Calculated properties

a-InGaZnO4 at a low density of 5.53 g/cm³, mean spectrum of 8 random O atoms, defect-free, melt-quenched sample 7, broadened by 1 eV, energy scale aligned to the experimental peak of ZnO; r2SCAN with a full core hole (remark: not checked against measurements; a learned potential made the glass); peak cross-section of the O K-edge absorption (the only peak) 0.99 Mb
amorphous InZnO_x (In/Zn = 2/1), O atom (neighbours Zn at 1.91 Å (which has 4 O), Zn at 2.01 Å (4 O), In at 2.30 Å (6 O)), defect-free, melt-quenched sample 5, broadened by 1 eV, energy scale aligned to the experimental peak of ZnO; LAK with a full core hole on r2SCAN geometries (remark: not checked against measurements; a learned potential made the glass); peak cross-section of the O K-edge absorption (1st of 4 peaks) 1.07 Mb; peak cross-section of the O K-edge absorption (2nd of 4 peaks) 0.70 Mb; peak cross-section of the O K-edge absorption (3rd of 4 peaks) 0.52 Mb; peak cross-section of the O K-edge absorption (4th of 4 peaks) 0.38 Mb
amorphous In-Ga oxide (In:Ga = 1:2), O atom (neighbours Ga at 1.84 Å (which has 4 O), Ga at 1.87 Å (4 O), Ga at 1.88 Å (4 O)), defect-free, quenched sample 1, 1 eV broadening, energy scale calibrated to ZnO's measured peak; r2SCAN with half a core hole (remark: not checked against measurements; a learned potential made the glass); peak cross-section of the O K-edge absorption (1st of 3 peaks) 0.75 Mb; peak cross-section of the O K-edge absorption (2nd of 3 peaks) 1.36 Mb; peak cross-section of the O K-edge absorption (3rd of 3 peaks) 0.55 Mb
amorphous GaZnO_x (Ga/Zn = 1/5), O atom (neighbours Zn at 1.90 Å (which has 4 O), Zn at 1.94 Å (3 O), Zn at 2.01 Å (4 O), Zn at 2.06 Å (3 O); 2.82 Å from the defect) at an O vacancy (charge 0; the missing O was bonded to 4 Zn; nearest metals Zn at 1.5 Å, Zn at 1.7 Å, Zn at 2.0 Å, Zn at 2.1 Å and Zn at 2.8 Å), convolved with a 1 eV broadening function, energies calibrated on the observed peak of ZnO; r2SCAN with a full core hole (remark: not checked against measurements; a learned potential made the glass); peak cross-section of the O K-edge absorption (1st of 3 peaks) 1.02 Mb; peak cross-section of the O K-edge absorption (2nd of 3 peaks) 0.40 Mb; peak cross-section of the O K-edge absorption (3rd of 3 peaks) 0.42 Mb
amorphous InGaO_x (In/Ga = 1/5), O atom (neighbours Ga at 1.87 Å (which has 4 O), Ga at 1.89 Å (5 O), Ga at 1.99 Å (5 O)), defect-free, melt-quenched sample 5, broadened by 1 eV, energy scale aligned to the experimental peak of ZnO; r2SCAN with half a core hole (remark: not checked against measurements; a learned potential made the glass); peak cross-section of the O K-edge absorption (1st of 3 peaks) 1.16 Mb; peak cross-section of the O K-edge absorption (2nd of 3 peaks) 0.97 Mb; peak cross-section of the O K-edge absorption (3rd of 3 peaks) 0.62 Mb
a-InGaZnO (In:Ga:Zn = 4:1:1), mean spectrum of 8 random O atoms, defect-free, melt-quenched sample 5, broadened by 1 eV, energy scale aligned to the experimental peak of ZnO; r2SCAN with half a core hole (remark: not checked against measurements; a learned potential made the glass); peak cross-section of the O K-edge absorption (1st of 2 peaks) 0.98 Mb; peak cross-section of the O K-edge absorption (2nd of 2 peaks) 1.00 Mb
a-InGaZnO (In:Ga:Zn = 3:2:1), O atom (of a hydroxyl; neighbours Ga at 2.02 Å (which has 5 O), In at 2.17 Å (6 O), In at 2.21 Å (6 O); H at 0.994 Å; 0.99 Å from the defect) at interstitial H (charge +1; as a hydroxyl; nearest metals Ga at 2.4 Å, Ga at 2.6 Å, Ga at 2.6 Å, In at 2.6 Å and In at 2.9 Å), convolved with a 1 eV broadening function, energies calibrated on the observed peak of ZnO; r2SCAN with a full core hole (remark: not checked against measurements; a learned potential made the glass); peak cross-section of the O K-edge absorption (1st of 3 peaks) 0.97 Mb; peak cross-section of the O K-edge absorption (2nd of 3 peaks) 0.95 Mb; peak cross-section of the O K-edge absorption (3rd of 3 peaks) 0.97 Mb
amorphous GaZnO_x (Ga/Zn = 5/1), O atom (neighbours Ga at 1.91 Å (which has 4 O), Ga at 1.93 Å (4 O), Ga at 2.00 Å (4 O); 2.1 Å from the defect) at an O vacancy (charge +2; the missing O was bonded to 3 Ga; nearest metals Ga at 1.9 Å, Ga at 2.8 Å, Ga at 2.9 Å, Ga at 3.1 Å and Ga at 3.6 Å), convolved with a 1 eV broadening function, energies calibrated on the observed peak of ZnO; LAK with a full core hole on r2SCAN geometries (remark: not checked against measurements; a learned potential made the glass; includes a lasting rearrangement of the glass); peak cross-section of the O K-edge absorption (1st of 2 peaks) 1.70 Mb; peak cross-section of the O K-edge absorption (2nd of 2 peaks) 0.58 Mb
a-InGaZnO (In:Ga:Zn = 4:2:3), O atom (neighbours In at 2.11 Å (which has 5 O), In at 2.11 Å (5 O), In at 2.12 Å (5 O); 2.59 Å from the defect) at an O vacancy (charge +2; the missing O was bonded to 4 In; nearest metals In at 2.3 Å, In at 2.5 Å, In at 2.6 Å, Zn at 3.2 Å and In at 3.4 Å), convolved with a 1 eV broadening function, energies calibrated on the observed peak of ZnO; r2SCAN with a full core hole (remark: not checked against measurements; a learned potential made the glass); peak cross-section of the O K-edge absorption (1st of 3 peaks) 1.14 Mb; peak cross-section of the O K-edge absorption (2nd of 3 peaks) 0.82 Mb; peak cross-section of the O K-edge absorption (3rd of 3 peaks) 0.70 Mb
a-InGaZnO (In:Ga:Zn = 1:3:6), O atom (neighbours Ga at 1.82 Å (which has 4 O), Ga at 1.95 Å (5 O), In at 2.12 Å (6 O)), defect-free, melt-quenched sample 6, broadened by 1 eV, energy scale aligned to the experimental peak of ZnO; r2SCAN with half a core hole (remark: not checked against measurements; a learned potential made the glass); peak cross-section of the O K-edge absorption (1st of 3 peaks) 1.11 Mb; peak cross-section of the O K-edge absorption (2nd of 3 peaks) 1.12 Mb; peak cross-section of the O K-edge absorption (3rd of 3 peaks) 0.54 Mb
amorphous In-Zn oxide (In:Zn = 5:1), O atom (neighbours In at 2.18 Å (which has 6 O), In at 2.23 Å (5 O), In at 2.28 Å (6 O), In at 2.29 Å (6 O)), defect-free, quenched sample 5, 1 eV broadening, energy scale calibrated to ZnO's measured peak; r2SCAN with a full core hole (remark: not checked against measurements; a learned potential made the glass); peak cross-section of the O K-edge absorption (1st of 3 peaks) 1.09 Mb; peak cross-section of the O K-edge absorption (2nd of 3 peaks) 0.72 Mb; peak cross-section of the O K-edge absorption (3rd of 3 peaks) 0.38 Mb
amorphous InZnO_x (In/Zn = 1/1), O atom (of a hydroxyl; neighbours Zn at 2.06 Å (which has 5 O), Zn at 2.14 Å (6 O), In at 2.18 Å (6 O); H at 0.972 Å; 0.97 Å from the defect) at interstitial H (charge +1; as a hydroxyl; nearest metals Zn at 2.5 Å, Zn at 2.5 Å, Zn at 2.5 Å, In at 2.7 Å and In at 2.8 Å), convolved with a 1 eV broadening function, energies calibrated on the observed peak of ZnO; LAK with a full core hole on r2SCAN geometries (remark: not checked against measurements; a learned potential made the glass; includes a lasting rearrangement of the glass); peak cross-section of the O K-edge absorption (the only peak) 1.32 Mb
amorphous In-Ga-Zn oxide (In:Ga:Zn = 2:1:1), O atom (neighbours Ga at 1.83 Å (which has 4 O), Zn at 1.93 Å (5 O), In at 2.25 Å (6 O)), defect-free, quenched sample 8, 1 eV broadening, energy scale calibrated to ZnO's measured peak; LAK with a full core hole on r2SCAN geometries (remark: not checked against measurements; a learned potential made the glass); peak cross-section of the O K-edge absorption (1st of 2 peaks) 1.09 Mb; peak cross-section of the O K-edge absorption (2nd of 2 peaks) 0.46 Mb
amorphous Ga-Zn oxide (Ga:Zn = 1:1), O atom (neighbours Zn at 1.96 Å (which has 4 O), Zn at 1.98 Å (4 O), Zn at 2.02 Å (4 O), Zn at 2.09 Å (5 O)), defect-free, quenched sample 2, 1 eV broadening, energy scale calibrated to ZnO's measured peak; LAK with a full core hole on r2SCAN geometries (remark: not checked against measurements; a learned potential made the glass); peak cross-section of the O K-edge absorption (1st of 2 peaks) 0.94 Mb; peak cross-section of the O K-edge absorption (2nd of 2 peaks) 1.12 Mb
amorphous GaZnO_x (Ga/Zn = 2/1), O atom (of a hydroxyl; neighbours Zn at 1.91 Å (which has 4 O), Zn at 1.95 Å (4 O), Zn at 2.07 Å (4 O); H at 1.017 Å; 1.02 Å from the defect) at interstitial H (charge +1; as a hydroxyl; nearest metals Zn at 2.2 Å, Zn at 2.4 Å, Zn at 2.5 Å, Ga at 2.7 Å and Zn at 2.9 Å), convolved with a 1 eV broadening function, energies calibrated on the observed peak of ZnO; r2SCAN with half a core hole (remark: not checked against measurements; a learned potential made the glass); peak cross-section of the O K-edge absorption (1st of 2 peaks) 0.75 Mb; peak cross-section of the O K-edge absorption (2nd of 2 peaks) 1.81 Mb
a-InGaZnO (In:Ga:Zn = 10:1:1), O atom (of a hydroxyl; neighbours In at 2.16 Å (which has 5 O), In at 2.29 Å (6 O), In at 2.46 Å (6 O); H at 0.972 Å; 0.97 Å from the defect) at interstitial H (charge +1; as a hydroxyl; nearest metals In at 2.7 Å, In at 2.7 Å, In at 2.7 Å, In at 3.2 Å and In at 3.2 Å), convolved with a 1 eV broadening function, energies calibrated on the observed peak of ZnO; LAK with a full core hole on r2SCAN geometries (remark: not checked against measurements; a learned potential made the glass; the structure isn't a minimum in HSE06); peak cross-section of the O K-edge absorption (1st of 2 peaks) 1.64 Mb; peak cross-section of the O K-edge absorption (2nd of 2 peaks) 0.55 Mb